compound & symmetry & case & theory & remark & result & experiment \\
\hline
Al2NP & R3m, no. 160 & - & PW91 & - & E_form -0.78 eV per atom & - \\
Bi3Na & Pm-3m, no. 221 & - & WC & - & volume per atom 30.0 Å³/atom & - \\
NiBi2 & C2/m & - & PBE & - & θD from elastic constants 154.2 K & - \\
Cu2Ru4Ta3Ti3(10-10) surface & P-3m1, no. 164 & 11.4 Å film & PBE & - & work function Φ 3.92 eV & - \\
GeO4Sn & P-421m, no. 113 & neutral vacancy on the Sn sublattice (V_{Sn}), 24-atom cell & HSE06 & - & computed energy separation between the highest filled and lowest empty states 0.967 eV; net μ_spin per cell 4 Bohr magnetons; largest on-site spin moment 0.701 Bohr magnetons & - \\
Hf2O8TiV & P-1, no. 2 & - & PBEsol & - & volume per atom 11.2 Å³/atom & - \\
AgCl (silver(I) chloride) & P63mc, no. 186 & (10-10)-oriented surface, 7.3 Å film & PBEsol & - & ionization energy 6.16 eV & AgCl (Fm-3m): ionisation energy 6 eV (photoemission threshold) \\
GaInSe2 & R3m, no. 160 & sheet, 1 layer & HSE06@PBE & doubtful & electron affinity χ 3.96 eV & - \\
AgAl2Cu & P-6m2, no. 187 & - & PBE & doubtful: it includes the strain energy of another functional's geometry & E_form -0.08 eV per atom & - \\
LaBi2 & Cmce & (110) surface, 4.6 Å film & PET-MAD-S 1.6 (machine-learned potential) & - & specific surface energy 0.40 J/m² & - \\
WN2 & P-6m2 & - & PBEsol & - & bulk modulus K 378 GPa & - \\
Pt (platinum) & - & (001) film, about 10 Å thick, with Ni for the outermost Pt & PBE & - & work function Φ 4.63 eV & - \\